Within r²SCAN, tetragonal BeZnGe$_2$As$_4$ (space group I$\bar{4}$2m) is found to have a formation energy of -0.23 eV/atom.
trigonal Sr$_3$Ti$_2$SnO$_9$ (space group P$\bar{3}$m1) was studied in HSE, where its formation energy equals -2.93 eV/atom.